Computed values

CdI2 (cadmium iodide) (R-3m, No. 166), free-standing 2D crystal, 3 ML
functional: LDA
hole effective mass (harmonic mean over directions): 0.833 m₀

CsKPb2Br6 (Amm2)
functional: r2SCAN
hole effective mass (harmonic mean over directions): 0.736 m₀
Voigt–Reuss–Hill shear modulus: 7.56 GPa
Hill-averaged Young's modulus: 19.97 GPa
E_mix (ref. CsPbBr3 and KPbBr3, both Cmcm): 1.662 meV/atom
Voigt-Reuss-Hill Poisson ratio ν_VRH: 0.320
longitudinal sound speed in the polycrystalline material: 2.438 km s⁻¹

Sc2Sb2SeS5 (Pm)
functional: r2SCAN+rVV10
hole effective mass (harmonic mean over directions): 0.627 m₀
E_mix (ref. ScSbSe3 and ScSbS3, both P21/m): -0.222 meV/atom

ordered Rb0.5K0.5Cl (Fm-3m, No. 225)
functional: LDA
hole effective mass (harmonic mean over directions): 1.410 m₀

Li3PTe4 (Pmn21)
functional: PBEsol
remark: doubtful
hole effective mass (harmonic mean over directions): 1.294 m₀

zinc-blende CdSe (F-43m)
functional: r2SCAN
hole effective mass (harmonic mean over directions): 0.228 m₀
experimental value: CdSe (P63mc): hole mass 0.6 m_e

MnBaP2S8 (P-3, No. 147)
functional: r2SCAN+rVV10
hole effective mass (harmonic mean over directions): 1.170 m₀
highest spin magnetic moment among all atomic sites: 3.120 μB

Mg2NiBr6 (magnesium nickel bromide) (C2/m, No. 12), free-standing 2D crystal, 1 monolayer
functional: HSE03
hole effective mass (harmonic mean over directions): 0.771 m₀
highest spin magnetic moment among all atomic sites: 1.643 μB

RbSrSb (rubidium strontium antimonide) (P4/nmm, No. 129)
functional: AK13
hole effective mass (harmonic mean over directions): 1.804 m₀

Sb4S3Se3 (Pmc21), sheet, 1 layer
functional: GLLB-SC
hole effective mass (harmonic mean over directions): 0.361 m₀

ordered In0.25Al0.625Ga0.125Sb0.25As0.75 (Fmm2, No. 42)
functional: PBEsol
hole effective mass (harmonic mean over directions): 0.139 m₀
E_mix (ref. InAl3SbAs3 and InGa3SbAs3, both Pmm2): -2.131 meV/atom

ordered W0.5Mo0.5S0.5Se1.5 (P2_1/m, No. 11), free-standing 2D crystal, 2 ML
functional: r2SCAN+D3(BJ)
hole effective mass (harmonic mean over directions): 1.063 m₀

PbSnLi4S4Se2 (Cm, No. 8)
functional: r2SCAN
hole effective mass (harmonic mean over directions): 0.832 m₀
E_mix (ref. Li2SnS2Se and Li2PbS2Se, both Cmc21): -0.241 meV/atom

PtTl2Cl4Br2 (I4/mmm, No. 139)
functional: r2SCAN
hole effective mass (harmonic mean over directions): 1.141 m₀

NbTaBiAlO8 (P2, No. 3)
functional: TASK
hole effective mass (harmonic mean over directions): 1.025 m₀
median photon energy hν for optical transitions: 8.143 eV

AgAu3Hg2O8 (silver gold mercury oxide) (P-1, No. 2)
functional: PBEsol
remark: doubtful
hole effective mass (harmonic mean over directions): 3.349 m₀

ordered In0.8Al0.2Sb (I-4m2, No. 119)
functional: r2SCAN
hole effective mass (harmonic mean over directions): 0.064 m₀

La2LuScO6 (lanthanum lutetium scandium oxide) (P-6m2, No. 187)
functional: PBEsol
hole effective mass (harmonic mean over directions): 2.206 m₀
Voigt–Reuss–Hill shear modulus: 60.82 GPa
Hill-averaged Young's modulus: 159.9 GPa
single-crystal elastic constant C11: 225.3 GPa
single-crystal elastic constant C12: 120.6 GPa

Ba3SrMg2Si4O14 (Cm)
functional: PBEsol
remark: doubtful
hole effective mass (harmonic mean over directions): 3.555 m₀

Pt2SSe2Te (P21), sheet, 1 layer
functional: rVV10
hole effective mass (harmonic mean over directions): 0.728 m₀

MnTiHfMg3N6 (C2, No. 5)
functional: PBEsol
remark: doubtful: the gap is so narrow that the bands may be inverted
hole effective mass (harmonic mean over directions): 0.377 m₀

PdPt3O2Cl4 (C2/m)
functional: HSE06
hole effective mass (harmonic mean over directions): 1.484 m₀
E_mix (ref. Pd2OCl2 and Pt2OCl2, both I41/amd): -1.315 meV/atom

Pb3CdS2Se2 (R-3m)
functional: N12
hole effective mass (harmonic mean over directions): 0.353 m₀

Sb2SSeI2 (Pm, No. 6), free-standing 2D crystal, 3 ML
functional: PBEsol+D3(BJ)
hole effective mass (harmonic mean over directions): 1.363 m₀